Calculated properties

According to G0W0@ωB97X-D3(BJ)//ωB97X-D3(BJ), gaseous CoCp(CO)(PH3) (name: carbonyl(cyclopentadienyl)(phosphine)cobalt) (remark: not checked against measurements) has a BE of occupied level 19 (levels counted from the highest, degeneracies grouped) of 27.0 eV and a BE of occupied level 20 (levels counted from the highest, degeneracies grouped) of 33.6 eV. According to G0W0@ωB97X-D3(BJ)//ωB97X-D3(BJ), gaseous HfCl4(OMe2) (name: tetrachloro(dimethyl ether)hafnium) (remark: not checked against measurements) has a BE of occupied level 19 (levels counted from the highest, degeneracies grouped) of 24.7 eV and a BE of occupied level 20 (levels counted from the highest, degeneracies grouped) of 33.6 eV. According to G0W0@ωB97X-D3(BJ)//ωB97X-D3(BJ), gaseous Ir(acac)(chd) (name: (acetylacetonato)(1,3-cyclohexadiene)iridium) (remark: not checked against measurements) has a BE of occupied level 19 (levels counted from the highest, degeneracies grouped) of 16.3 eV, a BE of occupied level 20 (levels counted from the highest, degeneracies grouped) of 16.5 eV, a BE of occupied level 21 (levels counted from the highest, degeneracies grouped) of 17.1 eV, a BE of occupied level 22 (levels counted from the highest, degeneracies grouped) of 17.6 eV, a BE of occupied level 23 (levels counted from the highest, degeneracies grouped) of 19.2 eV and a BE of occupied level 24 (levels counted from the highest, degeneracies grouped) of 19.4 eV. According to G0W0@ωB97X-D3(BJ)//ωB97X-D3(BJ), gaseous NiCp (name: (cyclopentadienyl)nickel) (remark: not checked against measurements) has a BE of occupied level 19 (levels counted from the highest, degeneracies grouped) of 17.2 eV, a BE of occupied level 20 (levels counted from the highest, degeneracies grouped) of 17.6 eV, a BE of occupied level 21 (levels counted from the highest, degeneracies grouped) of 22.1 eV and a BE of occupied level 22 (levels counted from the highest, degeneracies grouped) of 26.5 eV. At the G0W0@ωB97X-D3(BJ)//ωB97X-D3(BJ) level, gaseous MnCl(CO)2 (name: dicarbonylchloromanganese) (remark: not checked against measurements) shows a BE of occupied level 19 (levels counted from the highest, degeneracies grouped) of 35.8 eV. At the G0W0@ωB97X-D3(BJ)//ωB97X-D3(BJ) level, gaseous Si(NEt2)2 (name: bis(diethylamido)silicon) shows a BE of occupied level 19 (levels counted from the highest, degeneracies grouped) of 19.2 eV. According to G0W0@ωB97X-D3(BJ)//ωB97X-D3(BJ), gaseous SiPhCl2 (name: dichloro(phenyl)silicon) (remark: not checked against measurements) has a BE of occupied level 19 (levels counted from the highest, degeneracies grouped) of 17.9 eV, a BE of occupied level 20 (levels counted from the highest, degeneracies grouped) of 20.0 eV, a BE of occupied level 21 (levels counted from the highest, degeneracies grouped) of 23.8 eV, a BE of occupied level 22 (levels counted from the highest, degeneracies grouped) of 25.1 eV, a BE of occupied level 23 (levels counted from the highest, degeneracies grouped) of 25.8 eV and a BE of occupied level 24 (levels counted from the highest, degeneracies grouped) of 26.7 eV. According to G0W0@ωB97X-D3(BJ)//ωB97X-D3(BJ), gaseous W(tBu)F5 (name: (tert-butyl)pentafluorotungsten) (remark: not checked against measurements) has a BE of occupied level 19 (levels counted from the highest, degeneracies grouped) of 26.0 eV, a BE of occupied level 20 (levels counted from the highest, degeneracies grouped) of 36.2 eV and a BE of occupied level 21 (levels counted from the highest, degeneracies grouped) of 37.1 eV. According to G0W0@ωB97X-D3(BJ)//ωB97X-D3(BJ), gaseous WPhCl5 (name: pentachloro(phenyl)tungsten) (remark: not checked against measurements) has a BE of occupied level 19 (levels counted from the highest, degeneracies grouped) of 15.7 eV, a BE of occupied level 20 (levels counted from the highest, degeneracies grouped) of 17.4 eV, a BE of occupied level 21 (levels counted from the highest, degeneracies grouped) of 19.7 eV, a BE of occupied level 22 (levels counted from the highest, degeneracies grouped) of 23.6 eV, a BE of occupied level 23 (levels counted from the highest, degeneracies grouped) of 24.7 eV and a BE of occupied level 24 (levels counted from the highest, degeneracies grouped) of 25.1 eV. At the G0W0@ωB97X-D3(BJ)//ωB97X-D3(BJ) level, gaseous CoO(OH)2 (name: dihydroxooxocobalt) (remark: not checked against measurements) shows a BE of occupied level 19 (levels counted from the highest, degeneracies grouped) of 17.8 eV, a BE of occupied level 20 (levels counted from the highest, degeneracies grouped) of 17.8 eV, a BE of occupied level 21 (levels counted from the highest, degeneracies grouped) of 28.4 eV, a BE of occupied level 22 (levels counted from the highest, degeneracies grouped) of 30.1 eV, a BE of occupied level 23 (levels counted from the highest, degeneracies grouped) of 30.7 eV and a BE of occupied level 24 (levels counted from the highest, degeneracies grouped) of 31.1 eV. At the G0W0@ωB97X-D3(BJ)//ωB97X-D3(BJ) level, gaseous Si(NMe2)(OMe)2 (name: (dimethylamido)dimethoxosilicon) (remark: not checked against measurements) shows a BE of occupied level 19 (levels counted from the highest, degeneracies grouped) of 20.6 eV, a BE of occupied level 20 (levels counted from the highest, degeneracies grouped) of 22.5 eV, a BE of occupied level 21 (levels counted from the highest, degeneracies grouped) of 23.0 eV, a BE of occupied level 22 (levels counted from the highest, degeneracies grouped) of 27.8 eV, a BE of occupied level 23 (levels counted from the highest, degeneracies grouped) of 30.8 eV and a BE of occupied level 24 (levels counted from the highest, degeneracies grouped) of 31.3 eV. According to G0W0@ωB97X-D3(BJ)//ωB97X-D3(BJ), gaseous Fe(CO)3(NMe3) (name: tricarbonyl(trimethylamine)iron) (remark: not checked against measurements) has a BE of occupied level 19 (levels counted from the highest, degeneracies grouped) of 17.4 eV, a BE of occupied level 20 (levels counted from the highest, degeneracies grouped) of 17.9 eV, a BE of occupied level 21 (levels counted from the highest, degeneracies grouped) of 18.3 eV, a BE of occupied level 22 (levels counted from the highest, degeneracies grouped) of 20.9 eV, a BE of occupied level 23 (levels counted from the highest, degeneracies grouped) of 24.0 eV and a BE of occupied level 24 (levels counted from the highest, degeneracies grouped) of 29.8 eV. According to G0W0@ωB97X-D3(BJ)//ωB97X-D3(BJ), gaseous Co(NO) (name: nitrosylcobalt) (remark: not checked against measurements; a ground state's spin is unsure; spin-contaminated; lacks the spin-orbit correction) has a BE of occupied level 19 (levels counted from the highest, degeneracies grouped) of 34.9 eV. According to G0W0@ωB97X-D3(BJ)//ωB97X-D3(BJ), gaseous FeCp(NH2) (name: amido(cyclopentadienyl)iron) (remark: not checked against measurements) has a BE of occupied level 19 (levels counted from the highest, degeneracies grouped) of 13.9 eV, a BE of occupied level 20 (levels counted from the highest, degeneracies grouped) of 13.9 eV, a BE of occupied level 21 (levels counted from the highest, degeneracies grouped) of 14.2 eV, a BE of occupied level 22 (levels counted from the highest, degeneracies grouped) of 15.3 eV, a BE of occupied level 23 (levels counted from the highest, degeneracies grouped) of 15.5 eV and a BE of occupied level 24 (levels counted from the highest, degeneracies grouped) of 17.6 eV. At the G0W0@ωB97X-D3(BJ)//ωB97X-D3(BJ) level, gaseous TiCp(OMe)2 (name: (cyclopentadienyl)dimethoxotitanium) (remark: not checked against measurements) shows a BE of occupied level 19 (levels counted from the highest, degeneracies grouped) of 27.1 eV and a BE of occupied level 20 (levels counted from the highest, degeneracies grouped) of 29.7 eV.